Task: estimate the r²SCAN ΔSCF on r²SCAN+rVV10 geometries result for a surface Al atom (bonded to 6 Ni and 4 Al, and to O of the adsorbate; 0.1 Å above the adsorbate-free surface's top heavy atom; one of 2 alike) beside reacted CO2 (split into O (on Al and Ni) and CO (on Ni)) on bare NiAl(110) (coverage 1.08 per nm²) (remark: its lab check passed, but had no case like this; other products may be lower).
Answer: aluminum 2p3/2 core-electron binding energy shift (ΔCEBE) from the same level in the substrate 0.41 eV, Al 2p3/2 CLS in the initial-state approximation, relative to the substrate peak 0.45 eV and final-state (screening) contribution to the Al 2p3/2 binding energy shift from the substrate line -0.04 eV

Task: estimate the PBEsol ΔSCF on r²SCAN+rVV10 geometries result for an N atom (bonded to 3 F, and to Rh of the surface) of intact adsorbed NF3 on bare Rh(111) (coverage 1.01 per nm²) (remark: not checked against measurements; at best metastable, as a reacted form is lower).
Answer: N 1s BE shift from N with 3 bonded F neighbors in NF₃ vapor (WF of the adsorbate-free surface added) -4.27 eV

Task: estimate the r2SCAN meta-GGA result for interstitial H in amorphous In-Ga oxide (In:Ga = 1:1) (charge -1, as a hydroxyl whose O is bonded to Ga at 1.99 Å, In at 2.14 Å, with the next O 2.28 Å from H) (remark: a learned potential made the glass; this method's wavenumbers just missed their lab check).
Answer: harmonic wavenumber of the O–H stretching mode 3745 cm-1, d(O–H) 0.964 Å and net Bader charge of H 0.56 e

Task: estimate the B2GP-PLYP-D3(BJ)//ωB97X-D3(BJ) result for the gas-phase dissociative electron attachment e⁻ + Ta(OEt)5 → Ta(OEt)4 + OEt⁻ (remark: not checked against measurements).
Answer: 0 K thermochemical limit for the reaction 3.02 eV

Task: estimate the r²SCAN+rVV10 result for the ligand transfer F* + SOCl2 → Cl* + SOFCl, which hands Cl to a top Hf atom (originally bonded to 5 F and 3 O) on fluorinated (1̄11) facet of m-HfO₂ carrying 18.3 F per square nanometre (1.31 nm² cell) (remark: other bonds change too; the starting site has a lower form; the surface is metastable, as it has a lower form).
Answer: r(Cl–Hf) for the newly formed bond, product 2.35 Å

Task: estimate the a mean-field microkinetic model on RPBE//rev-vdW-DF2 (worse than guessing on published processes) result for thermal ALD of Al3Ti on Al-terminated Al3Ti(110) from Ti(CH3)Cl3, then AlH3(N(CH3)3) (doses: 10 Pa for 2 s then 100 Pa for 10 s, with 5 s purges) (remark: this model missed its lab check; the model has no sink for the precursor's carbon, so any that stays limits growth; some by-products' volatility is assumed; saturation is unsure, as dense layers rebuild the surface; the cycles deposit an excess of the co-reactant's metal; the co-reactant alone keeps depositing its own metal).
Answer: net Al GPC at 100 °C 320000 atoms/nm², net Ti GPC at 100 °C 0.00 atoms/nm², net Al GPC at 200 °C 1.7e+06 atoms/nm², net Ti GPC at 200 °C 0.00 atoms/nm², net Al GPC at 300 °C 1.6e+06 atoms/nm² and net Ti GPC at 300 °C 0.00 atoms/nm²

Task: estimate the ωB97M-V//ωB97X-D3(BJ) result for the dissociation of CHI₂⁻ into CI₂ and H⁻ in the gas phase (remark: not checked against measurements).
Answer: energy change on dissociation at 0 K 5.06 eV

Q: What does ωB97M-V//ωB97X-D3(BJ) give for the gas-phase dissociation Rh(hfac)(C2H4)2⁻ → Rh(C2H4)2 + hfac⁻ (hfac: hexafluoroacetylacetonato) (remark: not checked against measurements)?
A: The energy change on dissociation at 0 K is 1.52 eV.

Q: What does DFT-LDA give for P21/c Hf₀.₅Zr₀.₅O₂ with 12.5% of the cations replaced by Y and 6.25% by W (stress-free, one quasi-random Hf13Zr13Y4W2O64 cell) (remark: not checked against measurements)?
A: The one third of the trace of the optical dielectric tensor is 5.23.

Task: estimate the vdW-DF2 result for BuPO3H2 adsorbed on Ru(0001), with a quarter layer of O in hcp hollows (2×2) (coverage 0.57 per nm², intact) (remark: not checked against measurements).
Answer: adsorption energy (negative if bound) -1.68 eV

Q: What does HSE06 hybrid DFT give for La1 Ni1 Si2 (Cmcm, orthorhombic) (r2SCAN structure, axes c < a < b)?
A: The average carrier speed at the Fermi level is 7.05 ×10⁵ m/s.

Q: What does r2SCAN meta-GGA give for the 13 non-hydroxyl O atoms (those within 4 Å of the defect) at interstitial H (charge -1; as a hydroxyl; nearest metals Ga at 2.4 Å, Ga at 2.5 Å, Ga at 2.5 Å, Ga at 2.6 Å and Ga at 2.7 Å) in amorphous Ga₂O₃ (a-Ga₂O₃) (remark: not checked against measurements; a learned potential made the glass; metals trap two of the electrons, and in HSE06 such forms are almost never as stable as charge +1; includes a lasting rearrangement of the glass; without the cell's charged background, about 0.2 eV higher per unit of positive charge)?
A: The average defect-induced change in the initial-state O 1s binding energy of the same atoms is -0.22 eV.

Q: What does r2SCAN meta-GGA give for the antipolar Pbca phase of HfO₂ with Al and Ta substituted on 3.12% and 3.12% of the cation sites, respectively (stress-free, one quasi-random Hf30AlTaO64 cell) (remark: not checked against measurements)?
A: The minimum pseudocubic lattice parameter is 4.994 Å, the second-longest pseudocubic lattice parameter is 5.051 Å and the largest pseudocubic lattice parameter is 5.211 Å.

Q: What does rev-vdW-DF2 give for zinc incorporated at one Si lattice site 4.4 Å beneath the Si-terminated (111) surface of TiSi₂ (C54) (axes a < b < c) (remark: this method missed its lab check on pure metals; the clean surface is partly reconstructed)?
A: The E_f(Zn_Si) with respect to solid Zn and Si is 0.88 eV.

Q: What does ωB97X-D3(BJ) give for the gas-phase reaction CoCp(CO) + SiF(OH)(OSiH3)2 → CoH(OSiF(OSiH3)2)Cp(CO) (second reactant: a molecular model of a silanol beside a fluoride; surface modeled: silica) (remark: a species has a lower, rearranged form)?
A: The d(H–O) of the broken bond in the product is 2.36 Å, the Mayer bond order of the broken H-O bond in the product is 0.00, the new Co–H bond length in the product is 1.44 Å, the Mayer's bond order for the new cobalt-hydrogen bond in the reaction product is 0.82, the new Co–O bond length in the product is 1.88 Å and the Mayer's bond order for the new cobalt-oxygen bond in the reaction product is 0.71.

Q: What does r²SCAN-D4//ωB97X-D3(BJ) give for gaseous RuH2Cl⁺ (quintet, rearranged, cation of: chlorodihydridoruthenium) (remark: the singlet is spin-contaminated, so the true gap may differ much; a ground state's spin is unsure)?
A: The electronic energy of the singlet state with respect to the quintet state is 0.48 eV.

Task: estimate the r2SCAN meta-GGA result for an O atom (bonded to 2 In and 2 Ga; 3.29 Å from the defect) at an O vacancy holding one H (charge +1; as H on metal; the missing O was bonded to 2 Ga and 1 Zn; nearest metals Ga at 1.8 Å, Ga at 2.1 Å, Zn at 2.7 Å, In at 3.6 Å and In at 3.9 Å) in low-density amorphous InGaZnO₄ (5.24 g/cm³) (remark: not checked against measurements; a learned potential made the glass; without the cell's charged background, about 0.2 eV higher per unit of positive charge; with the core hole its sign may differ).
Answer: initial-state chemical shift of the O 1s binding energy from its mean in the defect-free film 0.50 eV and initial-state chemical shift of the O 1s XPS binding energy from the same atom's defect-free value -0.12 eV

Task: estimate the HSE06 on r²SCAN geometries result for a Zn atom (neighbours O at 1.87, 1.92 and 1.95 Å; nearest metal Zn at 2.86 Å; 2.2 Å from the defect) at an O vacancy (charge +1; the missing O was bonded to 1 Ga and 3 Zn; nearest metals Zn at 1.7 Å, Zn at 1.9 Å, Zn at 2.2 Å, Zn at 2.9 Å and Ga at 2.9 Å) in amorphous In-Ga-Zn oxide (In:Ga:Zn = 1:3:6) (remark: a learned potential made the glass; this form is never the stable one in HSE06).
Answer: s contribution to the local spin moment in the PAW sphere 0.022 electrons, p-projected spin density integrated over the atomic PAW sphere 0.036 electrons and d-projected spin population within the atomic PAW sphere 0.013 electrons

Task: estimate the r2SCAN meta-GGA result for substitutional S on the As site at the As core of the undissociated 60° dislocation in gallium(III) arsenide (GaAs) (F4̄3m, cubic) (Burgers vector 1/2⟨110⟩, line along ⟨110⟩, glide plane (111), core structure: glide set, with a 5/7 ring and a single period, one defect per 16.0 Å of line) (remark: this method missed its lab check in Si; includes the potential of a charged line, which depends on the cell).
Answer: defect–dislocation binding energy at EF = EV + 0.16 eV, positive for attraction 0.58 eV and defect–dislocation binding energy at EF = EV + 0.72 eV, positive for attraction 0.59 eV

Task: estimate the PBE0-D3(BJ)//ωB97X-D3(BJ) result for F⁻ production by DEA to gas-phase AsF₂Cl with AsFCl as the neutral fragment (remark: not checked against measurements).
Answer: 0 K thermochemical limit for the reaction 1.38 eV

Task: estimate the r2SCAN meta-GGA result for interstitial B at the coincidence interface of C54 TiSi2(001) with Si-terminated 3C-SiC(111) (one solute atom per 0.59 nm², matched at 3:7 surface cells, rotated by 10.7°, SiC strained by 1.6% and 1%, with a the shortest axis and c the longest) (remark: this method missed its lab check; an idealized interface, with no sites tried inside the SiC; a lower, rearranged form isn't counted; includes a transfer of charge that parted faces wouldn't have).
Answer: Rice-Wang change in cleavage work per impurity atom (negative when embrittling), impurity left on the SiC side of the cleaved interface -0.90 eV and ΔW_sep/A, solute on the SiC fracture surface -0.24 J/m²

Task: estimate the r²SCAN ΔSCF result for a Zn atom (neighbours O at 1.91, 1.95 and 2.02 Å; H at 1.72 Å; nearest metal Zn at 2.98 Å; 1.72 Å from the defect) at an O vacancy holding two H (charge +2; as one H on metal and a hydroxyl; the missing O was bonded to 1 In, 1 Ga and 2 Zn; nearest metals In at 1.8 Å, Zn at 2.0 Å, Zn at 2.2 Å, Ga at 2.4 Å and Zn at 3.6 Å) in amorphous In-Ga-Zn oxide (In:Ga:Zn = 2:1:1) (remark: not checked against measurements; a learned potential made the glass; without the cell's charged background, about 0.2 eV higher per unit of positive charge).
Answer: ΔEB(Zn 2p) with respect to the pristine-film Zn average 0.30 eV

Q: What does HISS give for a V_Ga–H complex near the a-Al₂O₃/a-InGa₃Zn₂O₈ interface (2.2 Å into the amorphous InGa3Zn2O8 from interface 1) (remark: one site in one model; the defect moves or rebonds away from this site; includes a wider rearrangement of the stack; the same calculation in HSE06 missed its lab check)?
A: The trap energy ET − EV for the 0/-2 transition, with respect to the a-InGa₃Zn₂O₈ valence band is 2.09 eV.

Task: estimate the HISS result for near-interfacial V_O in an amorphous Al₂O₃/InGaZnO₄ bilayer, both layers amorphous (0.7 Å into the amorphous InGaZnO4 from interface 2, at a site bonded to 1 Al + 1 Ga + 1 In) (remark: one site in one model; a metastable level in HSE06; the same calculation in HSE06 missed its lab check).
Answer: trap energy ET − EV for the +1/0 transition, with respect to the a-InGaZnO₄ valence band 2.38 eV